Computed values

At the PBEsol ΔSCF on r2SCAN+rVV10 geometries level, a C atom (in a molecule with no bond to the surface; bonded to H and 2 N; C-N 1.33 Å) of intact adsorbed 1,2,4-triazole on α-cristobalite SiO2(101) with 4.9 single silanols per nm² (coverage 0.61 per nm²) (remark: its lab check passed, but had no case like this) shows a binding energy E_b of the carbon 1s level with respect to the vacuum level of the surface without adsorbates (calibrated to one measured line) of 292.93 eV.